Simulation summary

Al$_{2}$ZnPt$_{3}$Zr$_{3}$(010) slab in #38, 18.3-Å-thick slab
functional: DFT-r2SCAN
calculated band gap: 0.00 eV

ZnAu$_{4}$Ge(010) slab in #70, 4.5-Å-thick slab
functional: DFT-HSE06
calculated band gap: 0.00 eV